When a Ti atom occupying a Hf lattice site in Be₁₇Hf₂ (space group R-3m, No. 166) (site fraction 1/4) is calculated with HSE, the substitution energy E_sub is 0.41 eV.

When a Rh atom occupying an Ir lattice site (next to 6 Al, 4 Ir, 2 Ru and 2 Ti) in Ti₂Ru₃Ir₃Al₄ (space group Imm2, No. 44) (site fraction 1/6) is calculated with MACE-MPA-0 (machine-learned potential), the substitution energy E_sub is -0.13 eV.

When an Au atom occupying a Zn lattice site (site 2 of 2) in monoclinic ZnP₂ (site fraction 1/16) is calculated with r²SCAN (remark: doubtful), the substitution energy E_sub is 1.06 eV.

When a Zn atom occupying a Ta lattice site (site 2 of 2) in 4Hb-TaS₂ (site fraction 1/12) is calculated with SevenNet-l3i5 (machine-learned potential) (remark: doubtful: it includes the strain energy of another functional's geometry), the substitution energy E_sub is 2.70 eV.